Computed values

PBEsol gives a neutral Sb-site vacancy in NaFe$_4$Sb$_{12}$ skutterudite (34-atom cell, from the pure elements) a formation enthalpy of 2.43 eV.
SevenNet-l3i5 (machine-learned potential) gives neutral As on the P site in GaAlPAs (#25) (32-atom cell, from the pure elements) a formation enthalpy of 0.21 eV.
PBE predicts that a neutral In vacancy in InAlO3 (C2/m) (30-atom cell, from the pure elements) (remark: doubtful: it includes the strain energy of another functional's geometry) has a formation enthalpy of 8.50 eV.
PBEsol predicts that a neutral In-site vacancy in copper gallium indium oxide (Cu$_2$GaInO$_4$) (#164) (32-atom cell, from the pure elements) has a formation enthalpy of 5.58 eV.
PET-OMat-S (machine-learned potential) predicts that neutral In on the Sc site in scandium indium nitride (Sc$_2$InN$_3$) (#139) (30-atom cell, from the pure elements) has a formation enthalpy of 4.54 eV.
PBE+D3(BJ) predicts that a neutral W-on-Nb antisite in NbWS2Se2 (P-6m2) (24-atom cell, from the pure elements) has a formation enthalpy of 0.68 eV.
PBE predicts that neutral Ge on the Sn site (site 2 of 2) in tin germanide (SnGe$_2$) (#156) (24-atom cell, Sn-rich) has a formation enthalpy of -0.06 eV.
PET-MAD-S 1.6 (machine-learned potential) gives a neutral native Cu interstitial in fcc copper (27-atom cell, from the pure elements) a formation enthalpy of 4.58 eV.
PET-MAD-S 1.6 (machine-learned potential) gives neutral Cu on the P site in cuprous phosphide (#165) (24-atom cell, P-rich) a formation enthalpy of 0.79 eV.
MACE-MPA-0+D3(BJ) (machine-learned potential) gives neutral interstitial O in zinc-blende ZnSe (#216) (32-atom cell, Se-rich) a formation enthalpy of -0.06 eV.
PW91 predicts that neutral interstitial O in η-Zr$_4$Ru$_2$N (28-atom cell, from the pure elements) (remark: doubtful: it includes the strain energy of another functional's geometry) has a formation enthalpy of -4.65 eV.
PET-OMat-S (machine-learned potential) predicts that neutral Se on the Cu site in marcasite-type copper diselenide (24-atom cell, Se-rich) has a formation enthalpy of 1.08 eV.
r2SCAN gives a neutral N-site vacancy (next to 3 Ta and 3 Ti) in titanium tantalum niobium nitride (TiTaNb$_2$N$_4$) (#156) (under +1.5% of biaxial strain in the (0001) plane, 32-atom cell, from the pure elements) a formation enthalpy of 3.20 eV.
PET-OMat-S (machine-learned potential) predicts that a neutral Ta interstitial in TaW2MoS8 (P3m1) (36-atom cell, from the pure elements) (remark: doubtful: it includes the strain energy of another functional's geometry) has a formation enthalpy of 2.25 eV.
PBE gives a neutral Ge-site vacancy (site 1 of 2) in Si$_2$CGe (#160) (32-atom cell, from the pure elements) (remark: doubtful) a formation enthalpy of -1.44 eV.
PBEsol gives a neutral Si-site vacancy (site 3 of 5) in tin silicide (SnSi$_7$) (#35) (24-atom cell, Sn-rich) a formation enthalpy of 3.46 eV.
r2SCAN gives a neutral Mo-site vacancy in lanthanum molybdenum sulfide (#148) (30-atom cell, from the pure elements) a formation enthalpy of 2.65 eV.
MACE-MPA-0 (machine-learned potential) gives neutral Ge on the Si site (next to 4 Si) in GeSi$_3$ (#115) (32-atom cell, Ge-rich) a formation enthalpy of 0.06 eV.
BLYP gives a neutral Ga-site vacancy (site 3 of 3) in indium gallium aluminum phosphide (In$_2$Ga$_3$AlP$_6$) (#156) (36-atom cell, from the pure elements) (remark: doubtful: it includes the strain energy of another functional's geometry) a formation enthalpy of 3.55 eV.
PBEsol predicts that a neutral Rh-site vacancy (next to 4 Hf, 1 In, 3 Li and 6 Rh) in LiHf$_2$Rh$_4$In intermetallic (#166) (32-atom cell, from the pure elements) has a formation enthalpy of 2.56 eV.
PBEsol gives neutral Ge on the Si site (next to 3 Ge, 2 Si and 5 W) in W$_2$GeSi$_3$ (#38) (36-atom cell, from the pure elements) (remark: doubtful: it includes the strain energy of another functional's geometry) a formation enthalpy of 0.71 eV.
PBE predicts that a neutral O-site vacancy (site 4 of 6) in tantalum niobium oxide (Ta$_3$NbO$_{10}$) (#38) (28-atom cell, from the pure elements) has a formation enthalpy of 5.09 eV.
PBE predicts that neutral P on the Ga site (site 5 of 5) in Ga$_5$PAs$_4$ (#8) (30-atom cell, from the pure elements) (remark: doubtful) has a formation enthalpy of 2.35 eV.
PBE gives a neutral Cd-site vacancy (site 3 of 3) in magnesium cadmium zinc sulfide (MgCd$_3$Zn$_2$S$_6$) (#1) (24-atom cell, from the pure elements) a formation enthalpy of 3.88 eV.